DFT results

Compound & Case & Functional & Remark & Transition level above valence band of amorphous In3GaZn2O8 (+1/-1) [eV] \\
\hline
In_Hf point defect close to the interface of amorphous HfO$_2$ on amorphous In$_3$GaZn$_2$O$_8$ & d = 2.1 Å from interface 2 into a-HfO$_2$, local coordination 7 × O & HISS & one site in one model; involves a charge at which the stack's own anions bond to each other; the same calculation in HSE06 missed its lab check & 1.67 \\